First-principles data

| crystal | system | method | remark | activation barrier from the separately adsorbed reactants [eV] |
|---|---|---|---|---|
| reaction Ti(N(CH3)2)3(Cp)* + H* → Ti(N(CH3)2)2(Cp)* + HN(CH3)2* on Al-terminated γ-TiAl(110) | - | rev-vdW-DF2 | this method missed its lab check; only an estimate, as no saddle converged | 1.24 |
| reaction Rh(acac)(cod)* + O* → Rh(CH3C(O)CHC(CH2)O)(cod)* + OH* on Rh(211) | acac: acetylacetonate, cod: 1,5-cyclooctadiene | r2SCAN+rVV10//rev-vdW-DF2 | the same calculation in rev-vdW-DF2 missed its lab check; the slab's lower magnetic state isn't used | 1.00 |
| reaction Ru(acac)2(CO)2* + O* → Ru(CH3C(O)CHC(CH2)O)(acac)(CO)2* + OH* on Ru(10-15) | acac: acetylacetonate | r2SCAN+rVV10//rev-vdW-DF2 | the same calculation in rev-vdW-DF2 missed its lab check; a lower path, on which other bonds change too, may exist | 1.41 |
| cyclo[CCCHCHCHCH]_ad + O_ad → cyclo[CCCCHCHCH]_ad + OH_ad on the (211) surface of Ir | - | r2SCAN+rVV10//rev-vdW-DF2 | the same calculation in rev-vdW-DF2 missed its lab check; the barrier may be too low, as DFT didn't follow the whole path | 1.92 |
| conversion of adsorbed CCHCHC and adsorbed oxygen into adsorbed CCHCC and adsorbed OH on Mo(110) | - | rev-vdW-DF2 | this method missed its lab check | 2.22 |
| reaction between adsorbed H₂O and one oxygen adatom giving 2 surface-bound OH species on the aluminum-terminated (110) face of Al₃Ti | - | RPBE//rev-vdW-DF2 | - | 0.25 |
| the reaction Cu(acac)* + H* → Cu* + Hacac* on Al-terminated θ-CuAl2(001) | Hacac: acetylacetone (enol), acac: acetylacetonate | optB88-vdW//rev-vdW-DF2 | the same calculation in rev-vdW-DF2 missed its lab check; the surface itself rearranges | 1.52 |
| conversion of adsorbed CH₃N(CH)CHCN(CH₃)CH₃ and adsorbed oxygen into adsorbed CH₃N(CH)CHCN(CH₂)CH₃ and adsorbed OH on Co(0001) | - | rev-vdW-DF2 | this method missed its lab check | 1.30 |
| reaction Ta(CH₃)₃Cl₂* + AlH(CH₃)₂* → Ta(CH₃)₃Cl* + AlH(CH₃)₂Cl* on the Al-terminated Al₃Ta(110) surface | - | optB88-vdW//rev-vdW-DF2 | the same calculation in rev-vdW-DF2 missed its lab check; an adsorbed state has a lower form, perhaps behind a barrier; DFT didn't follow the whole path | 0.52 |
| the reaction ScCp2Cl* + Al(C2H5)2* → ScCp2* + Al(C2H5)2Cl* on Al/Sc-terminated Al3Sc(111) | - | r2SCAN+rVV10//rev-vdW-DF2 | the same calculation in rev-vdW-DF2 missed its lab check; the path may rise further; only an estimate, as no saddle converged | 0.53 |
| the reaction Ir(acac)2* + H* → Ir(acac)* + Hacac* on Al/Ir-terminated IrAl(110) | Hacac: acetylacetone (enol), acac: acetylacetonate | rev-vdW-DF2 | this method missed its lab check; the barrier may be far too high, as the path may not begin at the reactant's lowest pose; DFT didn't follow the whole path | 2.34 |
| conversion of surface-bound WCl₆ and AlH₂ into surface-bound WCl₅ and AlH₂Cl on W(110) | - | rev-vdW-DF2 | this method missed its lab check; only an estimate, as no saddle converged | 0.36 |
| the reaction CH3CN* + O* → CH2CN* + OH* on Ni(111) | - | rev-vdW-DF2 | this method missed its lab check | 1.31 |
| reaction PtCl2(CO)2* + Si* → PtCl(CO)2* + SiCl* on Si-terminated PtSi(011) (axes b < a < c) | - | RPBE//rev-vdW-DF2 | a pose with a barely broken bond is lower; the saddle has no imaginary mode on a rigid slab | 0.32 |
| the reaction H2* + I* → HI* + H* on Si-terminated TaSi2(10-12) | - | optB88-vdW//rev-vdW-DF2 | the same calculation in rev-vdW-DF2 missed its lab check; the surface itself rearranges | 1.38 |
| reaction MoH* + H* → Mo* + H2* on Mo/N-terminated β-Mo2N(001) | - | RPBE//rev-vdW-DF2 | only an estimate, as no saddle converged | 0.98 |
| the reaction hfac* + O* → CF3C(O)CC(CF3)O* + OH* on Cu(111) | hfac: hexafluoroacetylacetonate | r2SCAN+rVV10//rev-vdW-DF2 | the same calculation in rev-vdW-DF2 missed its lab check | 0.77 |
| reaction Al(CH₃)₂Cl₂* + RuCl(CO)₃* → Ru(CH₃)Cl(CO)₃* + Al(CH₃)Cl₂* on the Al-terminated RuAl(100) surface | - | RPBE//rev-vdW-DF2 | - | 1.89 |
| reaction CH3O* + NH3* → CH3OH* + NH2* on N-terminated ε-TaN(10-11) | - | r2SCAN+rVV10//rev-vdW-DF2 | the same calculation in rev-vdW-DF2 missed its lab check | 1.37 |
| surface reaction Ti(NH)Cl₂(ads) + H(ads) → Ti(NH)Cl(ads) + HCl(ads) on N/Ti-terminated TiN(100) | - | r2SCAN+rVV10//rev-vdW-DF2 | the same calculation in rev-vdW-DF2 missed its lab check; the path may rise further; a much lower path may exist; only an estimate, as no saddle converged; a reactant or product has no intact minimum | 2.73 |
| the reaction Rh(acac)* + H* → Rh* + Hacac* on Al/Rh-terminated RhAl(110) | Hacac: acetylacetone (enol), acac: acetylacetonate | optB88-vdW//rev-vdW-DF2 | the same calculation in rev-vdW-DF2 missed its lab check; a much lower path may exist; an earlier saddle may be higher | 1.65 |
| MoH₂(a) + H(a) → MoH(a) + H₂(a) reaction on the Si-terminated (101̄1) slab of hexagonal MoSi₂ | - | r2SCAN+rVV10//rev-vdW-DF2 | the same calculation in rev-vdW-DF2 missed its lab check; the surface itself rearranges; an adsorbed atom has sunk below the surface; the saddle is only one stage's, and another may be higher; DFT didn't follow the whole path; the top lies below the separated reactants or products | 0.99 |
| the reaction Ti(CH3)Cl3* + Si* → Ti(CH3)Cl2* + SiCl* on Si-terminated C54-TiSi2(111) | - | optB88-vdW//rev-vdW-DF2 | the same calculation in rev-vdW-DF2 missed its lab check; the surface itself rearranges; the barrier may be too low, as DFT didn't follow the whole path | 0.58 |
| reaction H2O* + O* → 2 OH* on Ni/Si-terminated NiSi(010) (axes b < a < c) | - | r2SCAN+rVV10//rev-vdW-DF2 | the same calculation in rev-vdW-DF2 missed its lab check | 0.21 |